{"formula": "HfZrW₂S₈", "sg": "C2/m", "xc": "PET-OMAD-S (machine-learned potential)", "B0 [GPa]": 59}
{"formula": "In4AlP5", "sg": "R3m", "xc": "GFN1-xTB (tight binding)", "B0 [GPa]": 68}
{"formula": "MnCl₂", "sg": "R3̄m", "case": "at the lattice parameters of CoCl₂", "xc": "rVV10", "B0 [GPa]": 45, "measured": "unstrained MnCl2 (R-3m): bulk modulus = 17.8 GPa"}
{"formula": "Ru2IrAg", "sg": "Pmm2", "xc": "PET-OMAD-S (machine-learned potential)", "B0 [GPa]": 260}